| Formula | Space group | Functional | Remark | Highest-frequency Γ mode without LO–TO splitting [1/cm] |
|---|---|---|---|---|
| Ir4CuAl5 | P4/mmm | PET-MAD-S 1.6 (machine-learned potential) | without LO-TO splitting | 423 |
| Co$_{2}$PdNi$_{6}$ | C2/m | EAM (force field) | without LO-TO splitting | 291 |
| WNi3 | P63/mmc | EAM (force field) | without LO-TO splitting | 299 |
| AuPd$_{2}$InSn$_{2}$ | P$\bar{3}$m1 | DFT (PBEsol) | without LO-TO splitting | 166 |
| LaY$_{5}$Sb$_{6}$ | C2/m | PET-MAD-S 1.6 (machine-learned potential) | without LO-TO splitting | 161 |
| Ca$_{3}$MgIn$_{4}$ | P4/mmm | MACE-MPA-0 (machine-learned potential) | without LO-TO splitting | 156 |
| In$_{2}$AlBSb$_{4}$ | Cm | PET-OMAD-S (machine-learned potential) | without LO-TO splitting | 506 |
| IrCoPtAl | P4mm | DFT (PBEsol) | without LO-TO splitting | 345 |